Simulation summary

Calculations on a Nb-on-Hf substitution in m-hafnium dioxide (charge -1, spin 1, about C1 symmetry, nucleus: Hf with 7 O at 2.04 to 2.27 Å, 3.41 Å from the atom with the most spin, mean of 2 alike) with hybrid DFT (HSE06) (remark: hardly checked against measurements for such a metal; the isotropic part lacks core polarization) yield a ¹⁷⁷Hf Fermi contact hyperfine interaction of 5.66 MHz and a ¹⁷⁷Hf anisotropic hyperfine parameter b (A∥ = a + 2b) of -0.15 MHz.